Computed values

| compound | symmetry | method | mean interatomic distance between titanium and its 14 nearest neighbouring atoms [Å] |
|---|---|---|---|
| Mo3NbTi2 | C2/m, No. 12 | r²SCAN | 2.962 |